First-principles data

Within r²SCAN, the Rh-Fe-Sn compound Rh2FeSn (I4/mmm) is found to have a minimum swap energy ΔE_swap over pairs of unlike atoms of 1.12 eV.

Within r²SCAN, magnesium titanium oxide (Mg6TiO8) (Fm-3m) is found to have a mass per unit volume of 3.57 g/cm3, an E_compound − E_competing phases of 32 meV atom⁻¹ and a cohesion energy of 5.54 eV per atom.

Y3BiTe2 (Immm) (temperature: 1200) was studied in PET-MAD, by classical dynamics at 300 K, where its αL(300 K) from MD with a universal MLIP equals 14.8 ppm/K.

Within r²SCAN, a (001)-oriented surface of hafnium copper germanide (HfCuGe) (I4/mmm) is found to have a specific surface energy of 1.70 J m-2.

Within r2SCAN+rVV10, a (0001)-oriented surface of bismuth magnesium sulfide (Bi2MgS4) (R-3m) is found to have a valence band maximum below the vacuum level of 6.45 eV.

Within a fit to the RPA's screening (on r2SCAN's bands), Ge2O6Si (Ibam) is found to have a screening wave vector of 1.32 Å⁻¹.

Within r²SCAN, NaCa3Pd8 (R3m) is found to have a net spin moment of 0.00 μ_B/atom.

Within r2SCAN+rVV10, silver indium telluride (Ag2InTe3) (Imm2) (face: (1 0 0)) (remark: with most of the surface rearranged) is found to have a weighted surface energy of the Wulff shape of 0.38 J m-2, an ECS flatness of 1.07, an equilibrium crystal shape (ECS) elongation of 1.06, a Wadell sphericity of the Wulff polyhedron of 0.95, an energy of formation of a 5 nm nanocrystal of -0.083 eV per atom and an A({100})/A_total from the Wulff construction of 0.0 %.